DFT results

[HSE] trigonal magnesium cadmium zinc oxide MgCd2ZnO4 [P3m1], Cu incorporated on the Cd sublattice (site 1 of 2), on 1 of 8 sublattice sites: calculated gap between filled and empty levels = 0.000 eV
[rev-vdW-DF2] trigonal hafnium diselenide (HfSe2) [P-3m1], P incorporated on the Se sublattice, -3% biaxial strain in the (0001) plane, 1/18 doping: calculated gap between filled and empty levels = 0.000 eV
[GGA-PBE] WMo3STe7 [P3m1]: calculated gap between filled and empty levels = 0.000 eV
[DFT-LDA] monoclinic zinc tungstate, P incorporated on the O sublattice (2-fold site), on 1 of 16 sublattice sites: calculated gap between filled and empty levels = 0.502 eV
[r²SCAN] Sn3GeSi2N8 [Pm], neutral Si vacancy (site 2 of 2), 28-atom cell: calculated gap between filled and empty levels = 0.040 eV
[GGA-PBE] trigonal Ge5Sn3 [P3m1]: calculated gap between filled and empty levels = 0.000 eV
[GGA-PBEsol] rhombohedral Ge3Si5 [R3m], P incorporated on the Si sublattice (site 1 of 5), on 1 of 20 sublattice sites: calculated gap between filled and empty levels = 0.000 eV
[PBEsol+D3(BJ)] orthorhombic calcium magnesium silicide (CaMgSi) [Pnma], neutral antisite Mg on the Si sublattice, 24 atoms per supercell: calculated gap between filled and empty levels = 0.000 eV
[HSE] iridium oxide (IrO2), 2D slab: calculated gap between filled and empty levels = 0.000 eV
[GGA-PBEsol] trigonal tin silicide SnSi2 [P3m1]: calculated gap between filled and empty levels = 0.056 eV
[MS2] β-molybdenum disilicide [P6_222], P incorporated on the Si sublattice, x_P = 16.7%: calculated gap between filled and empty levels = 0.000 eV
[HSEsol] trigonal tin platinum selenide Sn3PtSe8 [P-3m1], neutral Sn self-interstitial, 36 atoms per supercell (remark: doubtful: the step to a band edge, which was taken from another method's bands, may not hold here): calculated gap between filled and empty levels = 0.000 eV
[GGA-PBEsol] In4PAs2Sb [R3m], neutral P-on-Sb antisite, 32-atom cell: calculated gap between filled and empty levels = 0.000 eV
[GFN1-xTB (tight binding)] rhombohedral SiGe [R3m], Ga incorporated on the Si sublattice (next to 4 Si), on 1 of 16 sublattice sites: calculated gap between filled and empty levels = 0.000 eV
[GGA-PBEsol] In6PAs5 [C222]: calculated gap between filled and empty levels = 0.000 eV
[HSE] trigonal Cd3S2Te [P3m1], Bi incorporated on the Te sublattice, -3% biaxial strain in the (0001) plane (indexed on the ordered cell), 1 in 4: calculated gap between filled and empty levels = 0.000 eV